Computed values

r²SCAN run on Cs2HgRb2Sb2 (R-3m), ε_biax = +1% in the (0001) plane finished: average volume per atom = 54 Å3/atom
PET-OMat-S (machine-learned potential) run on CrPd12Zn3 (P4/mmm) (remark: without LO-TO splitting) finished: highest optical phonon frequency at Γ = 211 cm-1
HSE06 run on Sr4Zn (I4/mmm) finished: lowest Γ-point phonon frequency excluding acoustic modes (imaginary reported as negative) = 42.01 cm-1
r²SCAN run on CHfN2V3 (Imm2) finished: ΔHf = -1.0 eV/atom
rev-vdW-DF2 run on L10 AuCu, ε_biax = -4.5% in the (100) plane finished: DOS within ~0.2 eV of EF = 0.261 states/eV per atom, mean Fermi velocity ⟨vF⟩ = 11.78 10⁵ m/s, ⟨σ∥⟩ (tension positive) = -3.499 GPa
LDA run on Pt5SSe4Te5 (P3m1), +1% biaxial strain in the (0001) plane, other dimensions held finished: DOS within ~0.4 eV of EF = 0.377 states/eV per atom
PBEsol+SOC run on Co2O3 (Ia-3), on the lattice of Mn2O3 finished: DOS within ~0.4 eV of EF = 1.002 states/eV per atom, largest atomic spin magnetic moment = 1.660 Bohr magnetons, maximum on-site orbital magnetic moment (absolute value) = 0.161 Bohr magnetons
SevenNet-0 (machine-learned potential) run on TlPbBr3 (Pnma) finished: average volume per atom = 36 Å3/atom
LDA run on Mg3SeTe2 (P-3m1) finished: conduction-band effective mass = 0.22 m0
HSE03 run on GaSe2Te2YZn (C2) finished: theoretical minimum vertical band gap = 1.624 eV, hole effective mass (harmonic mean over directions) = 0.468 m0
PBEsol run on Cu2S2Sr (I4/mmm) finished: average volume per atom = 17 Å3/atom
r²SCAN run on Al3Mg2Rh (R-3m) finished: DOS within ~0.2 eV of EF = 0.305 states/eV per atom